Simulation summary

Ba2YInSe5 (space group Cmc21) by r2SCAN+rVV10 → In rms displacement from equilibrium along a, ⟨u_a²⟩^(1/2), at 298 K 0.103 Å, rms vibrational amplitude of In in the b direction at 298 K 0.128 Å, rms displacement of In along c at 298 K 0.115 Å, Se rms displacement from equilibrium along a, ⟨u_a²⟩^(1/2), at 298 K 0.101 Å, rms vibrational amplitude of Se in the b direction at 298 K 0.109 Å, rms displacement of Se along c at 298 K 0.108 Å
LaNiIn₄ (space group Cmcm, #63) by r²SCAN → In rms displacement from equilibrium along a, ⟨u_a²⟩^(1/2), at 298 K 0.099 Å, rms vibrational amplitude of In in the b direction at 298 K 0.097 Å, rms displacement of In along c at 298 K 0.105 Å
ordered TiGe₀.₅Si₁.₅ (space group C222₁, #20) by r²SCAN → Si rms displacement from equilibrium along a, ⟨u_a²⟩^(1/2), at 298 K 0.073 Å, rms vibrational amplitude of Si in the b direction at 298 K 0.080 Å, rms displacement of Si along c at 298 K 0.065 Å
CrNbO4 (space group C2/m) by r2SCAN+U → O rms displacement from equilibrium along a, ⟨u_a²⟩^(1/2), at 298 K 0.079 Å, rms vibrational amplitude of O in the b direction at 298 K 0.081 Å, rms displacement of O along c at 298 K 0.076 Å
Na₅TaO₅ (space group C2/c, #15) by r²SCAN → O rms displacement from equilibrium along a, ⟨u_a²⟩^(1/2), at 298 K 0.092 Å, rms vibrational amplitude of O in the b direction at 298 K 0.113 Å, rms displacement of O along c at 298 K 0.095 Å
V₃SiC (space group Cmcm, #63) by r²SCAN → V rms displacement from equilibrium along a, ⟨u_a²⟩^(1/2), at 298 K 0.054 Å, rms vibrational amplitude of V in the b direction at 298 K 0.063 Å, rms displacement of V along c at 298 K 0.058 Å, Si rms displacement from equilibrium along a, ⟨u_a²⟩^(1/2), at 298 K 0.062 Å, rms vibrational amplitude of Si in the b direction at 298 K 0.062 Å, rms displacement of Si along c at 298 K 0.058 Å
CuMn₂InSe₄ (space group I4̄2m, #121) by r2SCAN+rVV10 → rms displacement of Se along c at 298 K 0.117 Å, Se RMS displacement ⊥ c at 298 K 0.116 Å
YAgW2O8 (space group C2/m) by r²SCAN → W rms displacement from equilibrium along a, ⟨u_a²⟩^(1/2), at 298 K 0.070 Å, rms vibrational amplitude of W in the b direction at 298 K 0.069 Å, rms displacement of W along c at 298 K 0.067 Å, O rms displacement from equilibrium along a, ⟨u_a²⟩^(1/2), at 298 K 0.089 Å, rms vibrational amplitude of O in the b direction at 298 K 0.093 Å, rms displacement of O along c at 298 K 0.091 Å
KO3 (space group I4/mcm) by r²SCAN → rms displacement of K along c at 298 K 0.141 Å, K RMS displacement ⊥ c at 298 K 0.167 Å, rms displacement of O along c at 298 K 0.229 Å, O RMS displacement ⊥ c at 298 K 0.163 Å
BaZnTe₂O₇ (space group Ama2, #40) by r²SCAN → Te rms displacement from equilibrium along a, ⟨u_a²⟩^(1/2), at 298 K 0.068 Å, rms vibrational amplitude of Te in the b direction at 298 K 0.074 Å, rms displacement of Te along c at 298 K 0.068 Å, O rms displacement from equilibrium along a, ⟨u_a²⟩^(1/2), at 298 K 0.093 Å, rms vibrational amplitude of O in the b direction at 298 K 0.103 Å, rms displacement of O along c at 298 K 0.084 Å
La3Os2O10 (space group C2/m) by r²SCAN → O rms displacement from equilibrium along a, ⟨u_a²⟩^(1/2), at 298 K 0.089 Å, rms vibrational amplitude of O in the b direction at 298 K 0.084 Å, rms displacement of O along c at 298 K 0.089 Å
Ba3Hf2ZrO9 (space group P-3m1) by r²SCAN → rms displacement of O along c at 298 K 0.095 Å, O RMS displacement ⊥ c at 298 K 0.095 Å
LaCuMgS₃ (space group P2₁/m, #11) by r²SCAN → Mg rms displacement from equilibrium along a, ⟨u_a²⟩^(1/2), at 298 K 0.101 Å, rms vibrational amplitude of Mg in the b direction at 298 K 0.104 Å, rms displacement of Mg along c at 298 K 0.103 Å, S rms displacement from equilibrium along a, ⟨u_a²⟩^(1/2), at 298 K 0.093 Å, rms vibrational amplitude of S in the b direction at 298 K 0.086 Å, rms displacement of S along c at 298 K 0.088 Å
CsRb2TlCl4 (space group P2/m) by r2SCAN+rVV10 → Tl rms displacement from equilibrium along a, ⟨u_a²⟩^(1/2), at 298 K 0.192 Å, rms vibrational amplitude of Tl in the b direction at 298 K 0.196 Å, rms displacement of Tl along c at 298 K 0.199 Å, Cl rms displacement from equilibrium along a, ⟨u_a²⟩^(1/2), at 298 K 0.199 Å, rms vibrational amplitude of Cl in the b direction at 298 K 0.193 Å, rms displacement of Cl along c at 298 K 0.200 Å
Rb4Mg3H10 (space group Cmce) by r²SCAN → Rb rms displacement from equilibrium along a, ⟨u_a²⟩^(1/2), at 298 K 0.135 Å, rms vibrational amplitude of Rb in the b direction at 298 K 0.139 Å, rms displacement of Rb along c at 298 K 0.161 Å, Mg rms displacement from equilibrium along a, ⟨u_a²⟩^(1/2), at 298 K 0.115 Å, rms vibrational amplitude of Mg in the b direction at 298 K 0.116 Å, rms displacement of Mg along c at 298 K 0.110 Å
AgRhSnS₄ (space group Imma, #74) by r²SCAN → Sn rms displacement from equilibrium along a, ⟨u_a²⟩^(1/2), at 298 K 0.093 Å, rms vibrational amplitude of Sn in the b direction at 298 K 0.083 Å, rms displacement of Sn along c at 298 K 0.081 Å, S rms displacement from equilibrium along a, ⟨u_a²⟩^(1/2), at 298 K 0.082 Å, rms vibrational amplitude of S in the b direction at 298 K 0.086 Å, rms displacement of S along c at 298 K 0.082 Å
ScTaP (space group Pnma, #62) by r²SCAN → Sc rms displacement from equilibrium along a, ⟨u_a²⟩^(1/2), at 298 K 0.065 Å, rms vibrational amplitude of Sc in the b direction at 298 K 0.063 Å, rms displacement of Sc along c at 298 K 0.067 Å, Ta rms displacement from equilibrium along a, ⟨u_a²⟩^(1/2), at 298 K 0.052 Å, rms vibrational amplitude of Ta in the b direction at 298 K 0.054 Å, rms displacement of Ta along c at 298 K 0.049 Å
GdZnAsO (space group P4/nmm, #129) by r²SCAN → rms displacement of Gd along c at 298 K 0.083 Å, Gd RMS displacement ⊥ c at 298 K 0.076 Å, rms displacement of Zn along c at 298 K 0.119 Å, Zn RMS displacement ⊥ c at 298 K 0.100 Å, rms displacement of As along c at 298 K 0.091 Å, As RMS displacement ⊥ c at 298 K 0.094 Å
Dy(OH)₂Cl (space group P2₁/m, #11) by r2SCAN+rVV10 → H rms displacement from equilibrium along a, ⟨u_a²⟩^(1/2), at 298 K 0.169 Å, rms vibrational amplitude of H in the b direction at 298 K 0.186 Å, rms displacement of H along c at 298 K 0.131 Å, Cl rms displacement from equilibrium along a, ⟨u_a²⟩^(1/2), at 298 K 0.120 Å, rms vibrational amplitude of Cl in the b direction at 298 K 0.098 Å, rms displacement of Cl along c at 298 K 0.097 Å
CoMn₃O₈ (space group R3̄m, #166) by r2SCAN+U+rVV10 → rms displacement of Co along c at 298 K 0.093 Å, Co RMS displacement ⊥ c at 298 K 0.056 Å, rms displacement of Mn along c at 298 K 0.095 Å, Mn RMS displacement ⊥ c at 298 K 0.057 Å, rms displacement of O along c at 298 K 0.094 Å, O RMS displacement ⊥ c at 298 K 0.071 Å
PdInF6 (space group P-1) by r²SCAN → Pd rms displacement from equilibrium along a, ⟨u_a²⟩^(1/2), at 298 K 0.091 Å, rms vibrational amplitude of Pd in the b direction at 298 K 0.092 Å, rms displacement of Pd along c at 298 K 0.088 Å, In rms displacement from equilibrium along a, ⟨u_a²⟩^(1/2), at 298 K 0.098 Å, rms vibrational amplitude of In in the b direction at 298 K 0.101 Å, rms displacement of In along c at 298 K 0.095 Å
Ta₂Ir₂InSb (space group I4̄2d, #122) by r²SCAN → rms displacement of Sb along c at 298 K 0.061 Å, Sb RMS displacement ⊥ c at 298 K 0.060 Å
Ba₃AlS₄Cl (space group Pnma, #62) by r2SCAN+rVV10 → Ba rms displacement from equilibrium along a, ⟨u_a²⟩^(1/2), at 298 K 0.111 Å, rms vibrational amplitude of Ba in the b direction at 298 K 0.100 Å, rms displacement of Ba along c at 298 K 0.115 Å, Al rms displacement from equilibrium along a, ⟨u_a²⟩^(1/2), at 298 K 0.097 Å, rms vibrational amplitude of Al in the b direction at 298 K 0.086 Å, rms displacement of Al along c at 298 K 0.091 Å
YVO₃ (space group P6₃cm, #185) by r2SCAN+U → rms displacement of Y along c at 298 K 0.066 Å, Y RMS displacement ⊥ c at 298 K 0.060 Å, rms displacement of V along c at 298 K 0.055 Å, V RMS displacement ⊥ c at 298 K 0.071 Å, rms displacement of O along c at 298 K 0.070 Å, O RMS displacement ⊥ c at 298 K 0.076 Å
boron carbide (B₁₃C₂) by r²SCAN → rms displacement of B along c at 298 K 0.060 Å, B RMS displacement ⊥ c at 298 K 0.060 Å, rms displacement of C along c at 298 K 0.058 Å, C RMS displacement ⊥ c at 298 K 0.054 Å
ThNI (space group P4/nmm, #129) by r2SCAN+rVV10 → rms displacement of Th along c at 298 K 0.091 Å, Th RMS displacement ⊥ c at 298 K 0.065 Å, rms displacement of N along c at 298 K 0.104 Å, N RMS displacement ⊥ c at 298 K 0.071 Å, rms displacement of I along c at 298 K 0.108 Å, I RMS displacement ⊥ c at 298 K 0.112 Å
Mg2TaN3 (space group C2/c) by r²SCAN → N rms displacement from equilibrium along a, ⟨u_a²⟩^(1/2), at 298 K 0.064 Å, rms vibrational amplitude of N in the b direction at 298 K 0.071 Å, rms displacement of N along c at 298 K 0.065 Å
Sr2GdRuO6 (space group P21/c) by r²SCAN → Ru rms displacement from equilibrium along a, ⟨u_a²⟩^(1/2), at 298 K 0.055 Å, rms vibrational amplitude of Ru in the b direction at 298 K 0.055 Å, rms displacement of Ru along c at 298 K 0.055 Å, O rms displacement from equilibrium along a, ⟨u_a²⟩^(1/2), at 298 K 0.090 Å, rms vibrational amplitude of O in the b direction at 298 K 0.093 Å, rms displacement of O along c at 298 K 0.092 Å
CuMgZn₂Se₄ (space group I4̄2m, #121) by r²SCAN → rms displacement of Se along c at 298 K 0.109 Å, Se RMS displacement ⊥ c at 298 K 0.111 Å
Ca4Mn2O7 (space group Cmce) by r2SCAN+U → O rms displacement from equilibrium along a, ⟨u_a²⟩^(1/2), at 298 K 0.079 Å, rms vibrational amplitude of O in the b direction at 298 K 0.099 Å, rms displacement of O along c at 298 K 0.093 Å
Ni4Ge3Si (space group P21/m) by r²SCAN → Ni rms displacement from equilibrium along a, ⟨u_a²⟩^(1/2), at 298 K 0.069 Å, rms vibrational amplitude of Ni in the b direction at 298 K 0.080 Å, rms displacement of Ni along c at 298 K 0.071 Å, Ge rms displacement from equilibrium along a, ⟨u_a²⟩^(1/2), at 298 K 0.071 Å, rms vibrational amplitude of Ge in the b direction at 298 K 0.071 Å, rms displacement of Ge along c at 298 K 0.074 Å
ZrFeSi (space group Pnma, #62) by r²SCAN → Si rms displacement from equilibrium along a, ⟨u_a²⟩^(1/2), at 298 K 0.064 Å, rms vibrational amplitude of Si in the b direction at 298 K 0.063 Å, rms displacement of Si along c at 298 K 0.073 Å